First-principles data

[r2SCAN meta-GGA] Rb2LaBiS4 (P2/m), at 1 GPa: hole mass (harmonic mean over directions) = 0.701 m_e, shear modulus (Hill average) = 24.73 GPa, Young's modulus (Hill average) = 62.88 GPa, Poisson's ratio (Hill average) = 0.271, longitudinal speed of sound in a polycrystal = 4.136 km/s
[SG4] C22H12Se4 (P-1): hole mass (harmonic mean over directions) = 2.340 m_e
[rVV10] C6H4INO (P2_1) (remark: doubtful): hole mass (harmonic mean over directions) = 3.567 m_e
[DFT (PBEsol)] RbPbCl3 (rubidium lead trichloride) (R-3): hole mass (harmonic mean over directions) = 3.523 m_e